Simulation summary

Within r2SCAN+rVV10, orthorhombic potassium barium vanadium sulfide (K<sub>4</sub>BaV<sub>2</sub>S<sub>8</sub>) in Ibam, no. 72 is found to have a B/G ratio of 1.95, a longitudinal acoustic velocity of 3.99 km s⁻¹, a S-wave velocity V<sub>S</sub> of 2.20 km s⁻¹, an average acoustic velocity of 2.45 km s⁻¹, a T<sub>D</sub> of 244 K and a minimum lattice thermal conductivity κ<sub>min</sub> of 0.52 W m⁻¹ K⁻¹.
Within r²SCAN, orthorhombic lanthanum platinum silicide (La<sub>2</sub>Pt<sub>5</sub>Si) in Imm2, no. 44 is found to have a principal EFG component V<sub>zz</sub> at the Si site of -1.84 ×10²¹ V/m² and a η<sub>Q</sub>(Si) of 0.90.
rhombohedral potassium neodymium erbium selenide (K<sub>4</sub>NdEr<sub>3</sub>Se<sub>8</sub>) in R-3m, no. 166 was studied in r2SCAN+rVV10, where its cell volume per atom equals 28.5 Å^3/atom.
Within r²SCAN, orthorhombic BaPdAl intermetallic in Pbcm, no. 57 is found to have a R(450 nm) of 49 %, a R(550 nm) of 59 %, a R(633 nm) of 60 % and a R(650 nm) of 60 %.
Within r2SCAN+rVV10, Ba2ScAg3Bi4 in P-4m2 is found to have an Ag–Bi nearest-neighbor distance of 2.83 angstrom, a Sc–Bi nearest-neighbor distance of 2.97 angstrom and a Ba–Ag nearest-neighbor distance of 3.72 angstrom.
monoclinic calcium lanthanum iodide (CaLa<sub>2</sub>I<sub>6</sub>) in C2/m, no. 12 was studied in r2SCAN+rVV10, where its unsigned on-site spin magnetic moment (La, w/ SOC) equals 0.41 μB.
Within r²SCAN, TiRuRhSn in F-43m is found to have a density of states at the Fermi level with spin-orbit coupling of 0.48 per eV per atom.
Within r²SCAN, rhombohedral Hf<sub>2</sub>Fe<sub>3</sub>Co intermetallic in R-3m, no. 166 is found to have a free-carrier plasma energy without interband screening of 3.85 eV, an energy of the lowest-lying plasmon of 18.11 eV, an opaque-surface solar absorptance α<sub>sol</sub> of 41 %, a VLT (10 nm film) of 16 %, a hyperbolic window width of 0.00 eV and an average interband ε₂ between 800 and 2500 nm of 34.
monoclinic AuIn<sub>3</sub>Sn intermetallic in C2/m, no. 12 was studied in r²SCAN, where its gold 5d density of states at the Fermi energy per eV per gold atom equals 0.064, its indium 5s density of states at the Fermi energy per eV per indium atom equals 0.10, its indium 5p density of states at the Fermi energy per eV per indium atom equals 0.34, its tin 5s density of states at the Fermi energy per eV per tin atom equals 0.077 and its tin 5p density of states at the Fermi energy per eV per tin atom equals 0.49.
trigonal rubidium lithium manganese iodide (RbLiMn<sub>2</sub>I<sub>8</sub>) in P-3, no. 147 was studied in r2SCAN+U+rVV10, where its Mn–I nearest-neighbor distance equals 2.66 angstrom, its Li–I nearest-neighbor distance equals 2.91 angstrom and its Rb–I nearest-neighbor distance equals 4.09 angstrom.
Within r²SCAN, ScAg2Zn9 in R-3m is found to have a number of electrons in occupied 3d states per Sc atom of 2.3, an E<sub>F</sub>-referenced center of mass of the occupied Sc 3d partial DOS of -1.95 eV, a number of electrons in occupied 4d states per Ag atom of 9.9, an E<sub>F</sub>-referenced center of mass of the occupied Ag 4d partial DOS of -5.06 eV, a number of electrons in occupied 3d states per Zn atom of 10 and an E<sub>F</sub>-referenced center of mass of the occupied Zn 3d partial DOS of -8.03 eV.
Within r²SCAN, K2Zr(OH)6 in R-3 is found to have a mean Bader basin volume V<sub>Bader</sub> of K of 19.1 Å³, a mean Bader basin volume V<sub>Bader</sub> of Zr of 10.1 Å³, a mean Bader basin volume V<sub>Bader</sub> of O of 16.8 Å³ and a mean Bader basin volume V<sub>Bader</sub> of H of 1.8 Å³.
Within r²SCAN, monoclinic iridium platinum antimonide (IrPtSb<sub>4</sub>) in P2<sub>1</sub>/c, no. 14 is found to have an interband contribution to ε<sub>2</sub> at 0.5 eV of 38, an interband contribution to ε<sub>2</sub> at 0.75 eV of 10, an interband contribution to ε<sub>2</sub> at 1 eV of 13, an interband contribution to ε<sub>2</sub> at 1.25 eV of 14, an interband contribution to ε<sub>2</sub> at 1.5 eV of 12 and an interband contribution to ε<sub>2</sub> at 2 eV of 22.
Within r2SCAN+rVV10, monoclinic CrPSeS<sub>3</sub> in C2/m, no. 12 is found to have a principal EFG component V<sub>zz</sub> at the Se site of 37.6 ×10²¹ V/m² and a η<sub>Q</sub>(Se) of 0.23.
CaY4Rh5 in P4/mmm was studied in r²SCAN, where its real part ε<sub>1</sub> of the complex permittivity for 633 nm light equals -5.3 and its imaginary relative permittivity (2nk) at 633 nm equals 8.9.
orthorhombic AuGe<sub>3</sub>Te<sub>4</sub> in Amm2, no. 38 was studied in r2SCAN+rVV10, where its C44 equals 8.8 GPa, its C55 equals 32.1 GPa and its C66 equals 20.5 GPa.
Ba12Pd6Au in Im-3 was studied in r²SCAN, where its d ln μ/d ln V of the magnetic moment μ equals 0.36 and its inverse volume compressibility equals 15.6 GPa.
tetragonal Mg<sub>5</sub>Cu<sub>4</sub>Ag intermetallic in P4/mmm, no. 123 was studied in r²SCAN, where its modulus of elasticity in shear equals 39.0 GPa, its Young modulus equals 99.8 GPa, its Poisson's ratio equals 0.28, its density equals 5.10 g cm⁻³, its inverse volume compressibility equals 75.7 GPa and its universal elastic anisotropy index equals 2.3.
monoclinic potassium sodium thallium oxide (K<sub>2</sub>NaTlO<sub>3</sub>) in P2<sub>1</sub>/c, no. 14 was studied in r²SCAN, where its hole effective mass at 13° from [101] equals 3.7 m_e, its hole effective mass at 22° from [10−1] equals 16 m_e and its hole effective mass along the b axis equals 16 m_e.
rhombohedral barium copper gold silicide (Ba<sub>2</sub>CuAu<sub>6</sub>Si) in R-3m, no. 166 was studied in r²SCAN, where its Bader partial charge averaged over Ba sites equals 1.40 e, its Bader partial charge averaged over Cu sites equals 0.21 e, its Bader partial charge averaged over Au sites equals -0.70 e and its Bader partial charge averaged over Si sites equals 1.17 e.
Within r2SCAN+rVV10, C6H8F5NS in P-1 is found to have a Bader partial charge averaged over C sites of 0.17 e, a Bader partial charge averaged over H sites of 0.16 e, a Bader partial charge averaged over N sites of -1.38 e, a Bader partial charge averaged over S sites of 2.44 e and a Bader partial charge averaged over F sites of -0.67 e.
Within r2SCAN+U, triclinic MgCoP<sub>2</sub>O<sub>7</sub> in P-1, no. 2 is found to have an energy above the hull (EAH) of 1 meV per atom and a density of 3.57 g cm⁻³.
orthorhombic Ba<sub>2</sub>Au<sub>5</sub>Ga<sub>4</sub> intermetallic in Fmmm, no. 69 was studied in r²SCAN, where its lightness in the CIE L*a*b* color space equals 81, its a* equals 3, its CIE 1976 b* coordinate equals 1 and its CIELAB chroma C* equals 3.
tetragonal Ta<sub>2</sub>FeCo<sub>9</sub> intermetallic in P4/mmm, no. 123 was studied in r²SCAN, where its DOS at the Fermi level equals 0.46 per eV per atom.
Within r2SCAN+rVV10, CsHoCoSe3 in Cmcm is found to have a mean Bader basin volume V<sub>Bader</sub> of Cs of 37.1 Å³, a mean Bader basin volume V<sub>Bader</sub> of Ho of 15.6 Å³, a mean Bader basin volume V<sub>Bader</sub> of Co of 13.9 Å³ and a mean Bader basin volume V<sub>Bader</sub> of Se of 35.6 Å³.
Within HSE, monoclinic strontium iron molybdenum oxide (Sr<sub>5</sub>Fe<sub>4</sub>MoO<sub>15</sub>) in C2/m, no. 12 is found to have a calculated E<sub>gap</sub> of 0.62 eV.
Within r²SCAN, tetragonal La<sub>2</sub>PdAl<sub>7</sub> intermetallic in I4<sub>1</sub>md, no. 109 is found to have a mean Bader basin volume V<sub>Bader</sub> of La of 23.3 Å³, a mean Bader basin volume V<sub>Bader</sub> of Pd of 32.0 Å³ and a mean Bader basin volume V<sub>Bader</sub> of Al of 18.4 Å³.
Within HSE, cubic Cu<sub>6</sub>CmO<sub>8</sub>Cl in Fm-3m, no. 225 is found to have a calculated spin-resolved band gap (one channel) of 2.74 eV.
triclinic C<sub>18</sub>H<sub>36</sub>B<sub>20</sub>Cu<sub>2</sub> in P-1, no. 2 was studied in r2SCAN+rVV10, where its principal EFG component V<sub>zz</sub> at the Cu site equals -11.2 ×10²¹ V/m², its η<sub>Q</sub>(Cu) equals 0.14, its Cu quadrupolar coupling constant C<sub>Q</sub> (absolute value) equals 59.3 MHz and its Cu NQR frequency ν<sub>NQR</sub> (highest line) equals 29.8 MHz.
Within r2SCAN+rVV10, monoclinic Ga<sub>2</sub>Te<sub>2</sub>S in Cc, no. 9 is found to have an energy above the hull (EAH) of 67 meV per atom, an atomization energy per atom of 3.30 eV atom⁻¹, a density of 5.18 g cm⁻³ and a formation energy per atom including spin-orbit coupling of -0.464 eV atom⁻¹.
Within r²SCAN, monoclinic strontium copper indium sulfide (SrCuInS<sub>3</sub>) in P2<sub>1</sub>/m, no. 11 is found to have an E(VB) − E(VB−1) of 0.32 eV.
monoclinic Rb<sub>4</sub>U<sub>5</sub>O<sub>16</sub>Cl<sub>2</sub> in P2<sub>1</sub>/c, no. 14 was studied in r2SCAN shifted to the HSE06 gap + spin-orbit coupling, where its direct-transition absorption onset at α = 1 × 10⁴ cm⁻¹ equals 3.63 eV, its calculated E<sub>onset</sub> − E<sub>g</sub> equals 0.50 eV, its direct-transition absorption onset at α = 10 × 10⁴ cm⁻¹ equals 4.05 eV, its direct-transition absorption coefficient α(589 nm) equals 0.00 per μm and its theoretical maximum power conversion efficiency of a 0.5 μm thick solar cell from direct absorption equals 1.2 %.